Computed values

## HfGeO4 [Cmmm, #65]
HSE06 results
calculated minimum direct band gap: 3.189 eV

## Mg2Zn3Te5 [R3m]
r²SCAN results
calculated minimum direct band gap: 1.987 eV

## Mg3Zn3S5Se [P3m1], -2.25% uniaxial strain along [11-20], other dimensions held
HSE06@PBE results
calculated minimum direct band gap: 2.870 eV

## RbIF2 [R-3m, #166], in the unit cell of CsIF2
PBE0 results
calculated minimum direct band gap: 4.955 eV

## GeSi2O6 [C222, #21]
PBE+D3(BJ) results
calculated minimum direct band gap: 4.544 eV

## CdSn2ZnO4 [Imm2, #44], pressurized to 3 GPa
MS2 results
calculated minimum direct band gap: 0.862 eV

## anatase TiO2, (110)-plane biaxial strain: -1%
PBEsol results
calculated minimum direct band gap: 2.379 eV
experiment: unstrained TiO2 (anatase, I41/amd): smallest direct gap = 3.5 eV

## Al4SbAs3 [P3m1, #156], in the unit cell of Ga4SbAs3
PBEsol results
calculated minimum direct band gap: 0.595 eV